DFT results

cubic Ca2ZrPdO6 (space group Fm-3m) by DFT (LDA) → hole mass (harmonic mean over directions) 1.784 m_e
cubic Xe (space group Fm-3m) by r²SCAN+D3(BJ) → shear modulus (Hill average) 1.86 GPa, Young's modulus (Hill average) 4.61 GPa, elastic constant C11 4.44 GPa, elastic constant C12 2.23 GPa, elastic constant C44 2.63 GPa
tetragonal BeSc2SiN4 (space group I-42m) by PET-OMat-S (machine-learned potential) → bulk modulus 152 GPa
BaCa6 (space group R-3) by DFT-PBEsol → lattice constant a 16.44 Å, lattice constant c 3.794 Å, density 2.119 g/cm³, mean distance to the nearest neighbour 3.748 Å
cubic perovskite TlNiF3, (110) in-plane biaxial strain of +2% by DFT-PBEsol → net moment 0.0 μB per atom [experiment: unstrained TlNiF3 (6H, P63/mmc): saturation moment per atom = 0.084 μB (77 K)]
trigonal ordered WReS2.5Te1.5 (space group P3m1), (0001) in-plane biaxial strain of +1% by rev-vdW-DF2 → density of states within about 0.4 eV of the Fermi level 0.377 states/eV per atom, energy relative to the unstrained cell 2.517 meV/atom, mean in-plane stress, positive in tension 1.981 GPa
monoclinic Ca2Sc3Se6 (space group C2/m) by MACE-MPA-0 (machine-learned potential) → bulk modulus 46 GPa
tetragonal CsPbBr3 (space group I4/mcm) by WC (remark: doubtful: it includes the strain energy of another functional's geometry) → energy of formation -1.4 eV per atom
rhombohedral ordered CaAl1.5Ga0.5B2O7 (space group R3) by SevenNet-0 (machine-learned potential) → volume 14 Å³ per atom
BaY2Se3 (space group P-3m1), P3m1 order with 33% unlike pairs by DFT (r2SCAN) → density 5.610 g/cm³, mean distance to the nearest neighbour 2.961 Å
BaScSiF (space group P4/nmm) by DFT-PBEsol → energy of formation -1.7 eV per atom
Mg2C (space group Fm-3m) by vdW-DF-cx → shear modulus (Hill average) 75.98 GPa, Young's modulus (Hill average) 176.9 GPa, elastic constant C11 265.2 GPa, elastic constant C12 -0.89 GPa, elastic constant C44 51.27 GPa
monoclinic Pt10CoNi (space group P2/m) by mBEEF (remark: not the ground state) → density of states within about 0.4 eV of the Fermi level 0.913 states/eV per atom, spin polarisation near the Fermi level -12.64 %, largest spin moment on one atom 2.305 μB
Cd2Hg2Te3S (space group P1), -3% uniaxial strain along [001] by DFT-PBEsol (remark: doubtful: it relaxed to a cell whose proportions differ from the given one's by over 8%) → volume 32 Å³ per atom
trigonal ordered W0.5Mo0.5S1.25Te0.75 (space group P3m1) by rev-vdW-DF2 → energy of formation -0.6 eV per atom
monoclinic Ag3InP2O8 (space group C2/m) by hybrid DFT (HSE06) → theoretical band gap 3.0 eV